When BaSrSnTiO6 [Pmmm] is calculated with rigid-ion Morse (force field), the lowest optical phonon at the zone centre (negative if imaginary) is 102.3 cm⁻¹. Experiment gives unstrained SiC (α, P63mc) an electron mass of 0.6 m_e (averaged effective mass). We ran GGA-PBE on 21R-SiC [R3m] (+0.8% biaxial strain in the (0001) plane) and found that its electron effective mass is 0.45 m_e. We ran GGA-PBE on Sn₂Ge₂SeTe₃ [Cm, no. 8] (uniaxial strain ε = -0.75% along [001]) (remark: doubtful: the gap is so narrow that the bands may be inverted) and found that its hole mass (harmonic mean over directions) is 0.291 m_e. When Co3NiCu4 [C2] (-0.5% biaxial strain in the (100) plane) is calculated with EAM (force field), the volume is 11 Å³/atom. We ran PET-OMat-S+D3(BJ) (machine-learned potential) on CdSiN2 [R3m] and found that its volume is 12 Å³/atom. As measured, unstrained Fe0.625Ni0.375 (alloy) has a saturation moment per atom of 1.914 μB (2 K, mean moment, mainly fcc). When Fe₅Ni₃ [Cmmm, no. 65] (-2.4% biaxial strain parallel to (100)) is calculated with optB88-vdW, the magnetic moment is 1.2 μB/atom. When Cs₂AuCuO₂ [C2/m, no. 12] is calculated with SevenNet-0 (machine-learned potential), the shear modulus (Hill average) is 6.78 GPa, the Young's modulus (Hill average) is 17.82 GPa, the Poisson's ratio (Hill average) is 0.314, the longitudinal speed of sound in a polycrystal is 2.171 km/s, the transverse speed of sound in a polycrystal is 1.132 km/s and the elastic Debye temperature is 122.5 K. We ran GGA-PBE on Pd₃ZnO₄ [Pm-3n, no. 223] and found that its formation energy is -0.5 eV/atom. We ran DFT-LDA on Ga2PAs [P3m1] (+1.6% uniaxial strain along [0001], other dimensions held) and found that its hole mass (harmonic mean over directions) is 0.159 m_e, its energy relative to the unstrained cell is 2.832 meV/atom and its uniaxial stress, positive in tension is 2.820 GPa. When Hf₃Ge₃N₈ [R-3m, no. 166] is calculated with GGA-PBE (remark: doubtful: it includes the strain energy of another functional's geometry), the formation energy is -0.8 eV/atom. We ran PET-MAD-S 1.6 (machine-learned potential) on a freestanding sheet of NiO₂ (biaxial in-plane strain ε = -1.5%) and found that its lowest optical phonon at the zone centre (negative if imaginary) is 533.1 cm⁻¹. When Na₆Cl₅I [Cmmm, no. 65] is calculated with HSE06@PBE, the calculated smallest direct gap is 5.698 eV.